MgV2S6 in C2/m, +1.5% biaxial strain in the (001) plane
functional: PBEsol
remark: without LO-TO splitting
highest Γ-point phonon frequency: 532 cm-1

Hg2Mg3ZnS6 in Cm
functional: MACE-MPA-0 (machine-learned potential)
bulk modulus: 56 GPa

Cr1 Ti4 in I4/m, +3% (001) biaxial strain, out-of-plane dimension fixed
functional: r2SCAN
remark: without LO-TO splitting
highest Γ-point phonon frequency: 255 cm-1

ordered Ca₅Mg₀.₅Cd₀.₅ in I4/mmm
functional: HSE06
bulk modulus: 19 GPa

Ga1 Nb5 in P2/m, uniaxial strain ε = +1.5% along [100]
functional: MACE-MPA-0 (machine-learned potential)
frequency of the lowest Γ-point optical mode (negative values denote imaginary frequencies): 84.90 cm-1

C3 Hf1 Ta2 in Immm
functional: PBEsol
room-temperature resistivity: 15.5 μΩ·cm

Ga1 In1 S1 Se2 Te1 Zn1 in P1
functional: PET-OMAD-S+D3(BJ) (machine-learned potential)
volume per atom: 24.8 Å³/atom

F6 Hg1 Mg1 Na2 in R3, uniaxially strained by +1% along [11̄00], zero transverse strain
functional: PBEsol
remark: without LO-TO splitting
highest Γ-point phonon frequency: 442 cm-1

Heusler Co₂FeSi, uniaxial strain ε = -2.4% along [001]
functional: PBEsol+DMFT
max. long-lived d moment (PM state): 2.489 Bohr magnetons
largest instantaneous d-shell magnetic moment: 2.702 Bohr magnetons

As3 Ga2 In2 P1 in P3m1, uniaxially strained by +3.6% along [0001], zero transverse strain
functional: PBEsol
frequency of the lowest Γ-point optical mode (negative values denote imaginary frequencies): 39.17 cm-1

Al2 Bi1 Na1 O6 in R3
functional: PBEsol
remark: without LO-TO splitting
highest Γ-point phonon frequency: 717 cm-1

As3 In6 N1 P2 in P3m1, (0001) in-plane biaxial strain of +2%
functional: r2SCAN
volume per atom: 26.0 Å³/atom

B2 Fe1 Mn3 in Fmm2, (001) in-plane biaxial strain of -1%
functional: PET-OMat-S (machine-learned potential)
remark: without LO-TO splitting
highest Γ-point phonon frequency: 613 cm-1

Ag1 Li1 O4 Rb2 Th1 in Cm
functional: HSE06
density: 5.996 g/cm^3
mean nearest-neighbour distance: 2.234 Å
unit cell dimension a: 13.21 Å
b lattice parameter: 3.699 Å
c-axis lattice parameter: 7.973 Å
angle between the a and c axes of the conventional cell: 124.2 °

Zr5TaSi4 in P4/m
functional: vdW-DF3-opt1
N(E) within ~0.2 eV of E_F: 0.629 states/eV per atom

Cd3 Ga1 Pt4 in I4/mmm
functional: r2SCAN
remark: without LO-TO splitting
highest Γ-point phonon frequency: 192 cm-1

Mo1 O2 V1 in R3̄m
functional: HSE06
remark: without LO-TO splitting
highest Γ-point phonon frequency: 664 cm-1

Ga1 In1 S4 Zn1 in I4̄
functional: PBEsol
E_f: -0.70 eV/atom

ordered Hf₀.₅Zr₁.₅Au in P4mm
functional: r2SCAN
volume per atom: 20.9 Å³/atom

Hf2 Mn1 Pt4 V1 in Cmmm, lattice parameters set to Mo₂MnVPt₄ values
functional: r2SCAN
mean nearest-neighbour distance: 2.718 Å
average nearest-neighbor distance at the 12-coordinate Hf site: 2.755 Å

Ba1 Ca4 Sb4 Sr3 in Amm2
functional: HSE06
calculated E_gap: 0.48 eV

Ca1 La1 Pt2 Zn2 in P3̄m1
functional: HSE06
remark: doubtful
N(E) within ~0.2 eV of E_F: 0.560 states/eV per atom

Al1 In1 Na2 Se4 in I4̄
functional: DD-RSH-CAM
calculated direct band gap: 3.709 eV

Mo3 Pb1 in Pm3̄n
functional: r2SCAN
N(E) within ~0.2 eV of E_F: 0.611 states/eV per atom

CdMn2TiO6 in R3
functional: OFR2
remark: doubtful
orientationally averaged effective hole mass (harmonic average): 1.501 m_e

TlGaCl2F4 in C2/m
functional: r2SCAN
E_f: -1.94 eV/atom

Al4N3P in P-43m
functional: PBEsol
E_f: -0.96 eV/atom

rutile germania, uniaxially strained by +2.4% along [110], zero transverse strain
functional: PET-OMAD-S+D3(BJ) (machine-learned potential)
energy difference ΔE with respect to the unstrained lattice: 7.708 meV/atom
axial stress under uniaxial loading (tensile positive): 10.64 GPa

Cr1 Ru4 V3 in Im3̄m
functional: WC
remark: doubtful: it includes the strain energy of another functional's geometry
VRu–CrRu mixing energy (Pm3̄m endmembers as reference): -24.48 meV/atom

rock-salt gallium telluride in Fm3̄m
functional: r2SCAN
N(E) within ~0.2 eV of E_F: 0.392 states/eV per atom
average band velocity magnitude at E_F: 11.50 10⁵ m/s
polycrystalline shear modulus in the Voigt-Reuss-Hill approximation: 23.03 GPa
VRH Young's modulus: 60.42 GPa
C11: 92.18 GPa
C12: 34.21 GPa

P2 Sc1 Ta1 in P4/mmm
functional: HSE06
volume per atom: 16.8 Å³/atom

C1 Si2 Sn5 in P3m1
functional: r2SCAN
volume per atom: 26.2 Å³/atom